Simulation summary

NaInGeS4 (Cmcm, No. 63) | r²SCAN+rVV10 | quadrupole coupling size (In) 124 MHz | highest NQR line (In) 20.7 MHz | field gradient Vzz (Ge) 1.64 ×10²¹ V/m² | field gradient's asymmetry (Ge) 0.60 | quadrupole coupling size (Ge) 7.76 MHz | highest NQR line (Ge) 1.25 MHz
CaCl2·6H2O (P321, No. 150) | r²SCAN+rVV10 | quadrupole coupling size (Cl) 5.40 MHz | highest NQR line (Cl) 2.70 MHz